DFT results

## ordered PbSe0.5Te0.5 (R-3m), (0001) biaxial strain, ε = -1%
GFN1-xTB (tight binding) results
strain-induced change in total energy: 1.366 meV per atom
direction-averaged in-plane stress σ_ip (positive for tension): -0.803 GPa